## a free-standing (001) film of 6 cation layers cut from polar orthorhombic (Pca21) HfO2, polar axis c, with 2 × (O replaced by 2 F) on each face per 26 Å² cell, faces named by its polarization as cut
r2SCAN+rVV10 results
remark: not checked against measurements; the film left that phase as it relaxed, and what it became depends on the search; rough, as the bare film leaves this phase
total-energy change per oxygen atom of the bare film replaced by 2 F, with uptake of HF and release of H₂O (exothermic if negative): -2.717 eV

## Pca2_1 ZrO₂ (001) slab in vacuum (8 cation layers), polar c axis, 2 O replaced by 2 F apiece on each surface per 27 Å² cell, faces labeled by the as-cut polarization
r2SCAN+rVV10 results
remark: not checked against measurements; the film left that phase as it relaxed, and what it became depends on the search; rough, as the bare film leaves this phase
total-energy change per oxygen atom of the bare film replaced by 2 F, with uptake of HF and release of H₂O (exothermic if negative): -2.700 eV

## Pca2_1 Hf₀.₅Zr₀.₅O₂ (001) slab in vacuum (2 cation layers), polar axis along c, alternating Hf/Zr layers, substitution of 2 F for one O, 2 per face per 26 Å² cell, face polarity labels taken from the as-cut slab
HSE06 on r2SCAN+rVV10 geometries results
remark: not checked against measurements; the film left that phase as it relaxed, and what it became depends on the search; rough, as the bare film leaves this phase
total-energy change per oxygen atom of the bare film replaced by 2 F, with uptake of HF and release of H₂O (exothermic if negative): -2.202 eV